{"compound": "Na3CaMg3AlF14", "space_group": "R-3m", "system": "electrons as charge carriers", "method": "r²SCAN + SOC", "largest ratio of power factor to scattering time at 300 K [×10¹⁰ W/(m K² s)]": 3.2, "largest ratio of power factor to scattering time at 600 K [×10¹⁰ W/(m K² s)]": 8.7, "largest ratio of power factor to scattering time at 900 K [×10¹⁰ W/(m K² s)]": 15}
{"compound": "MgCdTe2 (magnesium cadmium telluride)", "space_group": "P3m1", "system": "at 300 K", "method": "r²SCAN+rVV10", "κL ∥ a (within one 100 nm grain) [W/m-K]": 3.1, "κL along b in a single 100 nm grain [W/m-K]": 3.1, "lattice thermal conductivity κL of an individual 100 nm crystallite along the c axis [W/m-K]": 2.2}
{"compound": "ZrOSe", "space_group": "P213", "method": "DFT-r2SCAN", "largest longitudinal piezoelectric stress constant [C/m²]": 0.39, "maximum longitudinal piezoelectric strain constant [pC/N]": 3.3, "largest shear piezoelectric strain coefficient [pC/N]": 5.7, "absolute hydrostatic piezoelectric constant dh [pC/N]": 0.0, "maximum longitudinal piezoelectric voltage coefficient [mV m/N]": 19.5, "largest electromechanical coupling k_t² [%]": 0.4}
{"compound": "BaLaCuTe2Se", "space_group": "Cmcm", "method": "r²SCAN+rVV10", "specific heat cv at 298 K [J/g·K]": 0.217}
{"compound": "Ba3LaYS6 (barium lanthanum yttrium sulfide)", "space_group": "R-3c", "system": "at 300 K", "method": "r²SCAN+rVV10", "median mean free path of heat-carrying phonons [nm]": 27, "thermal-conductivity-weighted median phonon group velocity [km/s]": 2.4, "median heat-carrier lifetime [ps]": 10}
{"compound": "SmOF", "space_group": "R-3m", "system": "at 300 K", "method": "DFT-r2SCAN", "κL ∥ a (within one 100 nm grain) [W/m-K]": 5.8, "κL along b in a single 100 nm grain [W/m-K]": 5.8, "lattice thermal conductivity κL of an individual 100 nm crystallite along the c axis [W/m-K]": 3.6}
{"compound": "BaSr2MoN4 (barium strontium molybdenum nitride)", "space_group": "Pmn2_1", "method": "DFT-r2SCAN", "powder SHG coefficient [pm/V]": 8.89, "maximum SHG coefficient d for parallel pump and harmonic polarizations [pm/V]": 14.0, "Miller's delta [pm/V]": 0.137}
{"compound": "SrPd(SeO3)2", "space_group": "C2/c", "system": "at 600 K", "method": "DFT-r2SCAN", "lattice thermal conductivity (κl) along [100] [W/m-K]": 0.93, "b-direction phonon thermal conductivity kph [W/m-K]": 1.8, "κL,c [W/m-K]": 1.4}
{"compound": "Zn2NBr", "space_group": "Pna2_1", "system": "holes", "method": "r²SCAN + SOC", "largest ratio of power factor to scattering time at 300 K [×10¹⁰ W/(m K² s)]": 22, "largest ratio of power factor to scattering time at 600 K [×10¹⁰ W/(m K² s)]": 48, "largest ratio of power factor to scattering time at 900 K [×10¹⁰ W/(m K² s)]": 62}
{"compound": "RbYbO2 (rubidium ytterbium oxide)", "space_group": "R-3m", "system": "at 300 K", "method": "DFT-r2SCAN", "50% quantile of the κL-weighted phonon frequency distribution [1/cm]": 85, "90% quantile of the κL-weighted phonon frequency distribution [1/cm]": 148}
{"compound": "ferroelectric potassium dihydrogen phosphate", "experiment": "spontaneous polarisation 5 μC/cm² (orthorhombic, single crystal, 100 K)", "method": "DFT-r2SCAN", "Psp [μC/cm2]": 6.2, "upper-bound estimate of the polarization reversal barrier Eb [meV per atom]": 9.8, "upper bound on the polar well depth [meV per atom]": 9.8, "upper bound on the ideal switching field [MV/cm]": 30.8, "E_nonpolar − E_polar [meV per atom]": 9.8}
{"compound": "Zn2SiSe4", "space_group": "I-42m", "system": "holes", "method": "r²SCAN + SOC", "Seebeck coefficient S at T = 300 K and doping concentration 1e+18 cm⁻³ [μV K⁻¹]": 638, "Seebeck coefficient S at T = 300 K and doping concentration 1e+19 cm⁻³ [μV K⁻¹]": 443, "Seebeck coefficient S at T = 300 K and doping concentration 1e+20 cm⁻³ [μV K⁻¹]": 268, "Seebeck coefficient S at T = 300 K and doping concentration 1e+21 cm⁻³ [μV K⁻¹]": 132}